Computed values

compound; system; functional; alloy formation energy referenced to the corresponding HfS2 and HfSe2 sheets [meV atom⁻¹]
Hf2Se3S; two-dimensional (2D) nanosheet; PBE; 0.267